With harmonic transition-state theory on RPBE//rev-vdW-DF2, we obtain for SiFCH<sub>3</sub>* → CH<sub>3</sub>* + SiF* on Si-terminated RhSi(011) (MnP-type, b < a < c) a log₁₀ of the forward rate constant k<sub>f</sub> (s⁻¹) at 200 °C of 3.7, a log₁₀ of the forward rate constant k<sub>f</sub> (s⁻¹) at 300 °C of 5.3, a log₁₀ of the forward rate constant k<sub>f</sub> (s⁻¹) at 400 °C of 6.5 and a base-10 logarithm of the per-site reverse rate constant in s⁻¹ at 300 °C and unit coverages of 4.1.
Calculations on the reaction Ni(tmeda)Cl* + AlH3Cl* → NiH(tmeda)Cl* + AlH2Cl* on Al/Ni-terminated NiAl(110) (tmeda: tetramethylethylenediamine) with harmonic transition-state theory on optB88-vdW//rev-vdW-DF2 (remark: the same calculation in rev-vdW-DF2 missed its lab check on barriers; the path may rise further; only an estimate, as no saddle converged; further bonds break past the saddle) yield a log10 of the forward reaction rate per site in s⁻¹ at unit coverages and 200 °C of -11.8, a log10 of the forward reaction rate per site in s⁻¹ at unit coverages and 300 °C of -7.4, a log10 of the forward reaction rate per site in s⁻¹ at unit coverages and 400 °C of -4.3 and a base-10 logarithm of the per-site reverse rate constant in s⁻¹ at 300 °C and unit coverages of -9.7.
Calculations on HCl* dissociation into Cl* and H* on N-precovered, Si-terminated tetragonal MoSi<sub>2</sub>(112) (9.7 N/nm²) (1.24 nm² surface supercell) with harmonic transition-state theory on RPBE//rev-vdW-DF2 (remark: the surface itself rearranges; an adsorbed state may be short-lived; only a state on top of the layer, and a chemisorbed one may have been missed; the layer has a lower arrangement that the search missed; the barrier may be too high, as the path starts above the reactants' lowest state; may include a further rebuilding of the surface) yield a log₁₀ of the forward rate constant k<sub>f</sub> (s⁻¹) at 200 °C of 6.2, a log₁₀ of the forward rate constant k<sub>f</sub> (s⁻¹) at 300 °C of 7.4 and a log₁₀ of the forward rate constant k<sub>f</sub> (s⁻¹) at 400 °C of 8.2.
With harmonic transition-state theory on rev-vdW-DF2, we obtain for the reaction NH<sub>3</sub>* + F* → NH<sub>2</sub>* + HF* on the Mo(321) surface (remark: this method missed its lab check on barriers) a log10 of the forward reaction rate per site in s⁻¹ at unit coverages and 200 °C of 1.0, a log10 of the forward reaction rate per site in s⁻¹ at unit coverages and 300 °C of 2.9, a log10 of the forward reaction rate per site in s⁻¹ at unit coverages and 400 °C of 4.3 and a base-10 logarithm of the per-site reverse rate constant in s⁻¹ at 300 °C and unit coverages of 9.6.
With harmonic transition-state theory on r²SCAN+rVV10//rev-vdW-DF2, we obtain for the reaction CH3C(CH3)O* + O* → CH3C(CH2)O* + OH* on Ru(0001) (remark: the same calculation in rev-vdW-DF2 missed its lab check on barriers; the barrier may be too low, as DFT didn't follow the whole path) a log10 of the forward reaction rate per site in s⁻¹ at unit coverages and 200 °C of 3.3, a log10 of the forward reaction rate per site in s⁻¹ at unit coverages and 300 °C of 5.1, a log10 of the forward reaction rate per site in s⁻¹ at unit coverages and 400 °C of 6.4 and a base-10 logarithm of the per-site reverse rate constant in s⁻¹ at 300 °C and unit coverages of 5.3.
With harmonic transition-state theory on optB88-vdW//rev-vdW-DF2, we obtain for the reaction CH3C(O)NCH* → CH3C(O)NC* + H* on Rh(111) (remark: the same calculation in rev-vdW-DF2 missed its lab check on barriers; the saddle has no imaginary mode on a rigid slab) a log₁₀ of the forward rate constant k<sub>f</sub> (s⁻¹) at 200 °C of 9.5, a log₁₀ of the forward rate constant k<sub>f</sub> (s⁻¹) at 300 °C of 10.2, a log₁₀ of the forward rate constant k<sub>f</sub> (s⁻¹) at 400 °C of 10.7 and a base-10 logarithm of the per-site reverse rate constant in s⁻¹ at 300 °C and unit coverages of 5.7.
With harmonic transition-state theory on rev-vdW-DF2, we obtain for the reaction Al(EtCp)Cl* → AlCl* + (EtCp)* on Al/Ir-terminated IrAl(110) (remark: this method missed its lab check on barriers) a log₁₀ of the forward rate constant k<sub>f</sub> (s⁻¹) at 200 °C of 10.2, a log₁₀ of the forward rate constant k<sub>f</sub> (s⁻¹) at 300 °C of 10.7, a log₁₀ of the forward rate constant k<sub>f</sub> (s⁻¹) at 400 °C of 11.1 and a base-10 logarithm of the per-site reverse rate constant in s⁻¹ at 300 °C and unit coverages of 10.7.
Calculations on the reaction AlCpCl* → Al(Cp)* + Cl* on Al-terminated RuAl(100) with harmonic transition-state theory on optB88-vdW//rev-vdW-DF2 (remark: the same calculation in rev-vdW-DF2 missed its lab check on barriers) yield a log₁₀ of the forward rate constant k<sub>f</sub> (s⁻¹) at 200 °C of 9.4, a log₁₀ of the forward rate constant k<sub>f</sub> (s⁻¹) at 300 °C of 9.9 and a log₁₀ of the forward rate constant k<sub>f</sub> (s⁻¹) at 400 °C of 10.3.
Calculations on the formation of C* and N* from surface-bound CN on the (111) facet of Ir with preadsorbed C at an areal density of 3.9 nm⁻² (1.03 nm² surface supercell) with harmonic transition-state theory on rev-vdW-DF2 (remark: this method missed its lab check on clean surfaces' barriers; the barrier may be too high, as the path starts above the reactants' lowest state; the layer rearranges into a higher form than its reference, and a lower one may exist; the search may have missed a lower arrangement of the layer) yield a log₁₀ of the forward rate constant k<sub>f</sub> (s⁻¹) at 200 °C of -10.9, a log₁₀ of the forward rate constant k<sub>f</sub> (s⁻¹) at 300 °C of -6.9, a log₁₀ of the forward rate constant k<sub>f</sub> (s⁻¹) at 400 °C of -4.1 and a base-10 logarithm of the per-site reverse rate constant in s⁻¹ at 300 °C and unit coverages of -1.1.
Calculations on the reaction Ni(CH3N(CH3)CHCH(CH3)O)(dmap)* → Ni(dmap)* + CH3N(CH3)CHCH(CH3)O* on Si-terminated NiSi2(111) (dmap: 1-dimethylamino-2-propoxide) with harmonic transition-state theory on optB88-vdW//rev-vdW-DF2 (remark: the same calculation in rev-vdW-DF2 missed its lab check on barriers; an earlier saddle may be higher) yield a log₁₀ of the forward rate constant k<sub>f</sub> (s⁻¹) at 200 °C of 13.0, a log₁₀ of the forward rate constant k<sub>f</sub> (s⁻¹) at 300 °C of 13.1, a log₁₀ of the forward rate constant k<sub>f</sub> (s⁻¹) at 400 °C of 13.1 and a base-10 logarithm of the per-site reverse rate constant in s⁻¹ at 300 °C and unit coverages of 1.1.
Calculations on NbBr<sub>5</sub>* + SiI<sub>3</sub>* → NbBr<sub>4</sub>* + SiBrI<sub>3</sub>* on NbSi<sub>2</sub>(10-12) (Si termination) with harmonic transition-state theory on r²SCAN+rVV10//rev-vdW-DF2 (remark: the same calculation in rev-vdW-DF2 missed its lab check on barriers; further bonds break past the saddle) yield a log10 of the forward reaction rate per site in s⁻¹ at unit coverages and 200 °C of 1.3, a log10 of the forward reaction rate per site in s⁻¹ at unit coverages and 300 °C of 3.3, a log10 of the forward reaction rate per site in s⁻¹ at unit coverages and 400 °C of 4.7 and a base-10 logarithm of the per-site reverse rate constant in s⁻¹ at 300 °C and unit coverages of 7.0.
With harmonic transition-state theory on optB88-vdW//rev-vdW-DF2, we obtain for the reaction TaF5* + SiI3* → TaF4* + SiFI3* on Si-terminated TaSi2(10-12) (remark: the same calculation in rev-vdW-DF2 missed its lab check on barriers; further bonds break past the saddle) a log10 of the forward reaction rate per site in s⁻¹ at unit coverages and 200 °C of 5.3, a log10 of the forward reaction rate per site in s⁻¹ at unit coverages and 300 °C of 6.5, a log10 of the forward reaction rate per site in s⁻¹ at unit coverages and 400 °C of 7.4 and a base-10 logarithm of the per-site reverse rate constant in s⁻¹ at 300 °C and unit coverages of 11.9.
With harmonic transition-state theory on optB88-vdW//rev-vdW-DF2, we obtain for SiH<sub>3</sub>OC(CH<sub>3</sub>)(CHC(CH<sub>3</sub>)(O))(ads) → SiH<sub>2</sub>OC(CH<sub>3</sub>)(CHC(CH<sub>3</sub>)(O))(ads) + H(ads) on NiSi(111) (Ni/Si-terminated) (remark: the same calculation in rev-vdW-DF2 missed its lab check on barriers; a lower, chelated state may have been missed; the barrier may be too low, as DFT didn't follow the whole path) a log₁₀ of the forward rate constant k<sub>f</sub> (s⁻¹) at 200 °C of 9.7, a log₁₀ of the forward rate constant k<sub>f</sub> (s⁻¹) at 300 °C of 10.1 and a log₁₀ of the forward rate constant k<sub>f</sub> (s⁻¹) at 400 °C of 10.5.
Calculations on the splitting of adsorbed TaF<sub>3</sub> into adsorbed TaF<sub>2</sub> and one fluorine adatom on the nitrogen-terminated (10-11) plane of epsilon-phase TaN with harmonic transition-state theory on rev-vdW-DF2 (remark: this method missed its lab check on barriers) yield a log₁₀ of the forward rate constant k<sub>f</sub> (s⁻¹) at 200 °C of 8.4, a log₁₀ of the forward rate constant k<sub>f</sub> (s⁻¹) at 300 °C of 9.1, a log₁₀ of the forward rate constant k<sub>f</sub> (s⁻¹) at 400 °C of 9.7, a base-10 logarithm of the per-site reverse rate constant in s⁻¹ at 300 °C and unit coverages of 4.4 and a log10 of the reactive sticking probability at 300 °C of 0.0.
With harmonic transition-state theory on optB88-vdW//rev-vdW-DF2, we obtain for the reaction SiF* + H* → HF* + Si* on Si-terminated Mo<sub>5</sub>Si<sub>3</sub>(110) (remark: the same calculation in rev-vdW-DF2 missed its lab check on barriers) a log10 of the forward reaction rate per site in s⁻¹ at unit coverages and 200 °C of -12.9, a log10 of the forward reaction rate per site in s⁻¹ at unit coverages and 300 °C of -8.3, a log10 of the forward reaction rate per site in s⁻¹ at unit coverages and 400 °C of -5.1 and a base-10 logarithm of the per-site reverse rate constant in s⁻¹ at 300 °C and unit coverages of 8.5.
Calculations on the reaction Al(C2H5)* + H* → Al* + C2H6* on Al-terminated γ-TiAl(110) with harmonic transition-state theory on RPBE//rev-vdW-DF2 yield a log10 of the forward reaction rate per site in s⁻¹ at unit coverages and 200 °C of -9.1, a log10 of the forward reaction rate per site in s⁻¹ at unit coverages and 300 °C of -5.2, a log10 of the forward reaction rate per site in s⁻¹ at unit coverages and 400 °C of -2.4 and a base-10 logarithm of the per-site reverse rate constant in s⁻¹ at 300 °C and unit coverages of 0.0.
With harmonic transition-state theory on RPBE//rev-vdW-DF2, we obtain for the reaction Mo(NH3)F* → Mo(NH2)(HF)* on Mo/N-terminated β-Mo2N(001) (remark: probably too high; no saddle, and the path may rise further) a log₁₀ of the forward rate constant k<sub>f</sub> (s⁻¹) at 200 °C of -2.1, a log₁₀ of the forward rate constant k<sub>f</sub> (s⁻¹) at 300 °C of 0.8, a log₁₀ of the forward rate constant k<sub>f</sub> (s⁻¹) at 400 °C of 2.9 and a log10 k<sub>r</sub> (s⁻¹) for the reverse reaction at 300 °C of 9.1.
Calculations on CCN(ads) → C2(ads) + N(ads) on Si-terminated IrSi(011) (axes b < a < c) with harmonic transition-state theory on RPBE//rev-vdW-DF2 (remark: a much lower path may exist) yield a log₁₀ of the forward rate constant k<sub>f</sub> (s⁻¹) at 200 °C of -16.6, a log₁₀ of the forward rate constant k<sub>f</sub> (s⁻¹) at 300 °C of -11.5, a log₁₀ of the forward rate constant k<sub>f</sub> (s⁻¹) at 400 °C of -7.8 and a base-10 logarithm of the per-site reverse rate constant in s⁻¹ at 300 °C and unit coverages of 1.1.
With harmonic transition-state theory on RPBE//rev-vdW-DF2, we obtain for the reaction Mo(OH)Cl4* + H* → MoCl4* + H2O* on Si-terminated Mo3Si(110) (remark: only an estimate, as no saddle converged; further bonds break past the saddle) a log10 of the forward reaction rate per site in s⁻¹ at unit coverages and 200 °C of -0.6, a log10 of the forward reaction rate per site in s⁻¹ at unit coverages and 300 °C of 2.0, a log10 of the forward reaction rate per site in s⁻¹ at unit coverages and 400 °C of 3.7 and a base-10 logarithm of the per-site reverse rate constant in s⁻¹ at 300 °C and unit coverages of 2.6.
Calculations on the reaction Cu(CH3CH(CH2)CH3)* + H* → Cu* + CH3CH(CH3)CH3* on Al-terminated θ-CuAl2(001) with harmonic transition-state theory on optB88-vdW//rev-vdW-DF2 (remark: the same calculation in rev-vdW-DF2 missed its lab check on barriers; a lower minimum lies just before the saddle) yield a log10 of the forward reaction rate per site in s⁻¹ at unit coverages and 200 °C of 4.1, a log10 of the forward reaction rate per site in s⁻¹ at unit coverages and 300 °C of 5.6 and a log10 of the forward reaction rate per site in s⁻¹ at unit coverages and 400 °C of 6.7.
With harmonic transition-state theory on optB88-vdW//rev-vdW-DF2, we obtain for SiClF<sub>3</sub>(ads) → SiF<sub>3</sub>(ads) + Cl(ads) on Si-terminated PtSi(011) (axes b < a < c) (remark: the same calculation in rev-vdW-DF2 missed its lab check on barriers) a log₁₀ of the forward rate constant k<sub>f</sub> (s⁻¹) at 200 °C of 6.2, a log₁₀ of the forward rate constant k<sub>f</sub> (s⁻¹) at 300 °C of 7.2, a log₁₀ of the forward rate constant k<sub>f</sub> (s⁻¹) at 400 °C of 8.0, a base-10 logarithm of the per-site reverse rate constant in s⁻¹ at 300 °C and unit coverages of -3.5 and a log10 of the reactive sticking probability at 300 °C of -5.6.
With harmonic transition-state theory on r²SCAN+rVV10//rev-vdW-DF2, we obtain for the reaction Ta(CH3NCH2)(N(CH3)2)4* → Ta(N(CH3)2)4* + CH3NCH2* on Al-terminated Al3Ta(110) (remark: the same calculation in rev-vdW-DF2 missed its lab check on barriers) a log₁₀ of the forward rate constant k<sub>f</sub> (s⁻¹) at 200 °C of 3.0, a log₁₀ of the forward rate constant k<sub>f</sub> (s⁻¹) at 300 °C of 5.0, a log₁₀ of the forward rate constant k<sub>f</sub> (s⁻¹) at 400 °C of 6.4 and a base-10 logarithm of the per-site reverse rate constant in s⁻¹ at 300 °C and unit coverages of -1.3.
With harmonic transition-state theory on rev-vdW-DF2, we obtain for scission of surface-bound H<sub>2</sub> to 2 surface-bound H atoms on the Co/Si termination of CoSi<sub>2</sub>(110) (remark: this method missed its lab check on barriers) a log₁₀ of the forward rate constant k<sub>f</sub> (s⁻¹) at 200 °C of 12.0, a log₁₀ of the forward rate constant k<sub>f</sub> (s⁻¹) at 300 °C of 12.3, a log₁₀ of the forward rate constant k<sub>f</sub> (s⁻¹) at 400 °C of 12.5, a base-10 logarithm of the per-site reverse rate constant in s⁻¹ at 300 °C and unit coverages of 11.4 and a log10 of the reactive sticking probability at 300 °C of -0.1.
Calculations on the surface reaction CH<sub>3</sub>C(O)NC_ads → CH<sub>2</sub>C(O)NC_ads + H_ads on single-crystal Ni(111) with harmonic transition-state theory on optB88-vdW//rev-vdW-DF2 (remark: the same calculation in rev-vdW-DF2 missed its lab check on barriers) yield a log₁₀ of the forward rate constant k<sub>f</sub> (s⁻¹) at 200 °C of -2.0, a log₁₀ of the forward rate constant k<sub>f</sub> (s⁻¹) at 300 °C of 0.4, a log₁₀ of the forward rate constant k<sub>f</sub> (s⁻¹) at 400 °C of 2.1 and a base-10 logarithm of the per-site reverse rate constant in s⁻¹ at 300 °C and unit coverages of 7.5.
Calculations on HCl* → Cl* + H* on Co/Si-terminated CoSi(100) with harmonic transition-state theory on optB88-vdW//rev-vdW-DF2 (remark: the same calculation in rev-vdW-DF2 missed its lab check on barriers) yield a log₁₀ of the forward rate constant k<sub>f</sub> (s⁻¹) at 200 °C of 12.3, a log₁₀ of the forward rate constant k<sub>f</sub> (s⁻¹) at 300 °C of 12.4, a log₁₀ of the forward rate constant k<sub>f</sub> (s⁻¹) at 400 °C of 12.4, a base-10 logarithm of the per-site reverse rate constant in s⁻¹ at 300 °C and unit coverages of 5.0 and a log10 of the reactive sticking probability at 300 °C of 0.0.
Calculations on the reaction SiH2SiH2* → 2 SiH2* on Ni-terminated δ-Ni2Si(100) (axes b < a < c) with harmonic transition-state theory on RPBE//rev-vdW-DF2 yield a log₁₀ of the forward rate constant k<sub>f</sub> (s⁻¹) at 200 °C of 7.0, a log₁₀ of the forward rate constant k<sub>f</sub> (s⁻¹) at 300 °C of 8.0, a log₁₀ of the forward rate constant k<sub>f</sub> (s⁻¹) at 400 °C of 8.8 and a base-10 logarithm of the per-site reverse rate constant in s⁻¹ at 300 °C and unit coverages of 9.0.
Calculations on the reaction Sc(acac)3* → Sc(CH3C(O)CHC(CH2)O)(acac)2* + H* on Al/Sc-terminated Al3Sc(111) (acac: acetylacetonate) with harmonic transition-state theory on optB88-vdW//rev-vdW-DF2 (remark: the same calculation in rev-vdW-DF2 missed its lab check on barriers) yield a log₁₀ of the forward rate constant k<sub>f</sub> (s⁻¹) at 200 °C of 5.8, a log₁₀ of the forward rate constant k<sub>f</sub> (s⁻¹) at 300 °C of 6.8, a log₁₀ of the forward rate constant k<sub>f</sub> (s⁻¹) at 400 °C of 7.6, a base-10 logarithm of the per-site reverse rate constant in s⁻¹ at 300 °C and unit coverages of 5.1 and a log10 of the reactive sticking probability at 300 °C of 0.0.
With harmonic transition-state theory on r²SCAN+rVV10//rev-vdW-DF2, we obtain for the reaction SiClOCH(CH3)2* → SiOCH(CH3)2* + Cl* on Si-terminated C54-TiSi2(111) (remark: the same calculation in rev-vdW-DF2 missed its lab check on barriers) a log₁₀ of the forward rate constant k<sub>f</sub> (s⁻¹) at 200 °C of 5.1, a log₁₀ of the forward rate constant k<sub>f</sub> (s⁻¹) at 300 °C of 6.4, a log₁₀ of the forward rate constant k<sub>f</sub> (s⁻¹) at 400 °C of 7.3 and a base-10 logarithm of the per-site reverse rate constant in s⁻¹ at 300 °C and unit coverages of 9.4.
With harmonic transition-state theory on r²SCAN+rVV10//rev-vdW-DF2, we obtain for the reaction of adsorbed N,N'-diisopropylacetamidinate with adsorbed CH<sub>3</sub>CH<sub>2</sub>OH to give adsorbed N,N'-diisopropylacetamidine and adsorbed CH<sub>3</sub>CH<sub>2</sub>O on Co(0001) (HiPr-amd: N,N'-diisopropylacetamidine, iPr-amd: N,N'-diisopropylacetamidinate) (remark: the same calculation in rev-vdW-DF2 missed its lab check on barriers) a log10 of the forward reaction rate per site in s⁻¹ at unit coverages and 200 °C of 10.1, a log10 of the forward reaction rate per site in s⁻¹ at unit coverages and 300 °C of 10.3, a log10 of the forward reaction rate per site in s⁻¹ at unit coverages and 400 °C of 10.5 and a base-10 logarithm of the per-site reverse rate constant in s⁻¹ at 300 °C and unit coverages of 8.5.